Calculations on the Ca-Pd-Au compound Ca5PdAu2 (Pbam, orthorhombic) with r2SCAN yield a calculated band gap with spin-orbit coupling of 0.00 eV.

Calculations on the Sc-Ir-Zn compound Sc2Ir3Zn (P-3m1, trigonal) with r2SCAN yield a bulk modulus of 190 GPa.

Calculations on Rb2CuVS4 (Fddd) with r2SCAN+rVV10 yield a bulk modulus of 25 GPa.

With r2SCAN, we obtain for magnesium hydride (MgH2) (Pbca, orthorhombic) a bulk modulus of 54 GPa. When it is measured, the bulk modulus is 49.8 GPa (AuSn2 type).

With r2SCAN+rVV10, we obtain for ordered Ca3Sb1.5P0.5 (P21/c, monoclinic) an elastic constant (C46) of -3.1 GPa.

Calculations on strontium zirconate (SrZrO3) (Imma, orthorhombic) with r2SCAN with spin–orbit coupling yield a r2SCAN gap with the coupling of 4.14 eV.

With r2SCAN, we obtain for BaMgRhSi (P4/nmm) a mean Bader charge (Ba) of 1.19 e, a mean Bader charge (Mg) of -0.32 e, a mean Bader charge (Rh) of -1.03 e and a mean Bader charge (Si) of 0.16 e.

Calculations on the Ba-Ni-Ga compound BaNiGa (P21/c, monoclinic) with r2SCAN yield a unscreened plasma energy of free electrons of 2.24 eV, a least unscreened plasma energy over polarisations of 1.78 eV, a lowest plasmon of 10.24 eV, a sunlight absorbed by an opaque piece of 48 %, a daylight through a 10 nm film of 36 % and a width of hyperbolic range of 0.00 eV.

Calculations on the Ca-Y-Au compound Ca2YAu3 (Cmmm, orthorhombic) with r2SCAN yield a states at the Fermi level of 0.58 per eV per atom.

With r2SCAN+rVV10, we obtain for K2CaYbSb2 (potassium calcium ytterbium antimonide) (P-4m2, tetragonal) a volume of 37.9 Å³ per atom.

With HSE06, we obtain for Ca3Co2H12 (calcium cobalt hydride) (P-3m1, trigonal) a calculated least direct gap of 4.59 eV and a calculated band gap with spin-orbit coupling of 4.24 eV.

With r2SCAN, we obtain for Cu2Au3Ge (P4/mmm) a field gradient Vzz (Ge) of 3.57 ×10²¹ V/m², a field gradient's asymmetry (Ge) of 0.00, a quadrupole coupling size (Ge) of 16.9 MHz and a highest NQR line (Ge) of 2.82 MHz.

With r2SCAN, we obtain for the La-Pd-Zn compound LaPd4Zn6 (P-6m2, hexagonal) a mean Bader charge (La) of 1.63 e, a mean Bader charge (Pd) of -0.80 e and a mean Bader charge (Zn) of 0.27 e.

With HSE06, we obtain for Ni5PdS8 (nickel palladium sulfide) (F-43m, cubic) a calculated band gap of 0.00 eV.

With r2SCAN, we obtain for the Y-Ag-Au compound Y2AgAu6 (C2/m, monoclinic) a width of hyperbolic range of 0.00 eV and a mean interband ε2 from 800 to 2500 nm of 33.

With r2SCAN, we obtain for KTbCu2F8 (potassium terbium copper fluoride) (I422, tetragonal) a formation energy of -2.94 eV per atom.

Calculations on Cs2GeF6 (Fm-3m) with r2SCAN yield a mean electron effective mass of 0.61 electron masses.

With r2SCAN with spin–orbit coupling, we obtain for calcium pentafluoroaluminate (CaAlF5) (P212121, orthorhombic) a valence spin splitting of 1 meV and a conduction spin splitting of 0.00 meV.

Calculations on Ca2RhGa3 (R-3m) with r2SCAN yield a field gradient Vzz (Ga) of -6.75 ×10²¹ V/m², a field gradient's asymmetry (Ga) of 0.38, a quadrupole coupling size (Ga) of 27.9 MHz and a highest NQR line (Ga) of 14.3 MHz.

With HSE06, we obtain for Li2ScPaTe4 (lithium scandium protactinium telluride) (P2/m, monoclinic) a calculated band gap of 0.00 eV.

With r2SCAN with spin–orbit coupling, we obtain for the Sr-Ca-Sn compound Sr3Ca4Sn4 (Immm, orthorhombic) a valence spin splitting of 0.00 meV, a valence spin splitting coefficient α of 0.00 eV Å, a conduction spin splitting of 0.00 meV and a conduction spin splitting coefficient α of 0.00 eV Å.

Calculations on C8H4Cu3N7 (C2/c, monoclinic) with r2SCAN with spin–orbit coupling yield a valence spin splitting of 0.00 meV, a valence spin splitting coefficient α of 0.00 eV Å, a conduction spin splitting of 0.00 meV and a conduction spin splitting coefficient α of 0.00 eV Å.

With r2SCAN, we obtain for the Sc-Hf-Ni compound ScHf2Ni2 (P4/mbm, tetragonal) a states at the Fermi level of 0.88 per eV per atom.

Calculations on the Zr-Ti-In compound Zr3TiIn (Cmcm, orthorhombic) with r2SCAN yield a plasma frequency of 2.63 eV, a rms Fermi velocity of 2.42 ×10⁵ m/s, a resistivity times mean free path of 18.7 ×10⁻¹⁶ Ω m², a lowest plasma frequency of 1.92 eV, a highest plasma frequency of 3.02 eV and a resistivity times mean free path along best axis of 15.0 ×10⁻¹⁶ Ω m².

With r2SCAN, we obtain for Ti4Cr2Si5 (titanium chromium silicide) (Ibam, orthorhombic) a mean Bader charge (Ti) of 1.23 e, a mean Bader charge (Cr) of 0.41 e and a mean Bader charge (Si) of -1.15 e.

With r2SCAN, we obtain for YbAl2Ge2 (ytterbium aluminum germanide) (P-3m1, trigonal) a states at the Fermi level of 0.36 per eV per atom.

With r2SCAN, we obtain for the La-Cu compound LaCu (Pnma, orthorhombic) (remark: metallic, and in good metals electrons carry most of the heat) an electronic thermal conductivity by Wiedemann Franz at 300 K of 8.5 W/(m K), a bulk over shear modulus of 3.84, a longitudinal sound speed of 3.23 km/s, a transverse sound speed of 1.42 km/s, a mean sound speed of 1.60 km/s, a Debye temperature of 164 K and a minimum lattice thermal conductivity of 0.40 W/(m K).

With r2SCAN+rVV10, we obtain for C15H11N3O3 (Cc) an electron mass (along b) of 6.8 m_e and an electron mass (at 3° from a) of 10 m_e.

With r2SCAN, we obtain for the Sr-Ca-Zn compound SrCa2Zn9 (R-3m, rhombohedral) a shear modulus of 35.8 GPa, a Young's modulus of 89.4 GPa, a Poisson ratio of 0.25, a density of 5.54 g/cm³, a hydrostatic bulk modulus of 58.9 GPa and a universal anisotropy index of 0.16.

With r2SCAN, we obtain for NaNiUSe3 (sodium nickel uranium selenide) (Cmcm, orthorhombic) a magnetisation of 0.082 T and a spin polarisation at Fermi level of 100 %.

With r2SCAN+rVV10, we obtain for Tl2InI5 (thallium indium iodide) (Cm, monoclinic) a formation energy of -0.59 eV per atom.

With r2SCAN, we obtain for VMo2S4 (vanadium molybdenum sulfide) (C2/c, monoclinic) a field gradient Vzz (V) of -1.95 ×10²¹ V/m², a field gradient's asymmetry (V) of 0.45, a quadrupole coupling size (V) of 2.45 MHz and a highest NQR line (V) of 0.514 MHz.